Calculated properties

the gas-phase dissociative ionization e⁻ + GeH3(iPr) → GeH3⁺ + iPr + 2 e⁻; ωB97M-V//ωB97X-D3(BJ) (remark: not checked against measurements); thermochemical threshold energy at 0 K 10.89 eV
gas-phase electron-impact dissociative ionization e + CBr₂I → CBr₂⁺ + I + 2e; CCSD(T)//ωB97X-D3(BJ) (remark: not checked against measurements); thermochemical threshold energy at 0 K 10.48 eV
the gas-phase dissociative ionization e⁻ + Mo(NtBu)(NMe2)2 → Mo(NtBu)(NMe2) + NMe2⁺ + 2 e⁻; ωB97M-V//ωB97X-D3(BJ) (remark: not checked against measurements; a ground state's spin is unsure; the ion is taken intact, though it has a lower isomer); thermochemical threshold energy at 0 K 11.94 eV
gas-phase dissociative electron attachment e⁻ + InCl(OtBu) → InCl + OtBu⁻; r2SCAN-D4//ωB97X-D3(BJ) (remark: not checked against measurements); thermochemical threshold energy at 0 K -0.47 eV
electron-induced fragmentation of gas-phase MoH into H⁺, a neutral molybdenum atom and 2 outgoing electrons; CCSD(T)//ωB97X-D3(BJ) (remark: not checked against measurements); thermochemical threshold energy at 0 K 15.92 eV
gas-phase dissociative ionization e⁻ + GaMePh → GaPh + CH3⁺ + 2 e⁻; PBE0-D3(BJ)//ωB97X-D3(BJ) (remark: not checked against measurements); thermochemical threshold energy at 0 K 11.43 eV
formation of the BBr⁺/Br⁻ ion pair in electron collisions with free BBr₂ molecules; r2SCAN-D4//ωB97X-D3(BJ) (remark: not checked against measurements); thermochemical threshold energy at 0 K 9.21 eV
gas-phase EI fragmentation pathway SO₃ + e⁻ → SO₂ + O⁺ + 2e⁻; ωB97M-V//ωB97X-D3(BJ) (remark: not checked against measurements); thermochemical threshold energy at 0 K 17.21 eV
gas-phase ion-pair formation e⁻ + InMe2(acac) → InMe(acac)⁺ + CH3⁻ + e⁻, acac: acetylacetonato; r2SCAN-D4//ωB97X-D3(BJ) (remark: not checked against measurements); thermochemical threshold energy at 0 K 8.51 eV
formation of the La(SH)⁺/SH⁻ ion pair in electron collisions with free La(SH)₂ molecules; ωB97M-V//ωB97X-D3(BJ) (remark: not checked against measurements); thermochemical threshold energy at 0 K 7.06 eV
gas-phase dissociative electron attachment e⁻ + GeCl2(NEtMe) → GeCl(NEtMe)⁻ + Cl; PBE0-D3(BJ)//ωB97X-D3(BJ) (remark: not checked against measurements); thermochemical threshold energy at 0 K 1.53 eV
gas-phase dissociative electron attachment e⁻ + MoOCl(NEtMe) → MoO(NEtMe)⁻ + Cl; ωB97M-V//ωB97X-D3(BJ) (remark: not checked against measurements; a ground state's spin is unsure); thermochemical threshold energy at 0 K 3.63 eV
the gas-phase dissociative electron attachment e⁻ + SnCl3(OAc) → SnCl2(OAc)⁻ (rearranged) + Cl; PBE0-D3(BJ)//ωB97X-D3(BJ) (remark: not checked against measurements); thermochemical threshold energy at 0 K -0.26 eV
gas-phase negative ion formation via e⁻ + ReO₂F → ReO₂⁻ + F; B2GP-PLYP-D3(BJ)//ωB97X-D3(BJ) (remark: not checked against measurements); thermochemical threshold energy at 0 K 3.70 eV
gas-phase electron-impact dissociative ionization Rh(CO) + e⁻ → Rh⁺ + CO + 2e⁻; B2GP-PLYP-D3(BJ)//ωB97X-D3(BJ) (remark: not checked against measurements; an atom's spin-orbit lowering may be too small); thermochemical threshold energy at 0 K 9.74 eV
gas-phase ion-pair formation e⁻ + InMe(SH) → In(SH)⁺ + CH3⁻ + e⁻; B2GP-PLYP-D3(BJ)//ωB97X-D3(BJ) (remark: not checked against measurements); thermochemical threshold energy at 0 K 9.28 eV